MS-PBEl run on Sr4Sc2C [I41/amd] (remark: doubtful: a missing or small moment may come from starting with too little spin, or none) finished: density of states within about 0.4 eV of the Fermi level = 1.899 states/eV per atom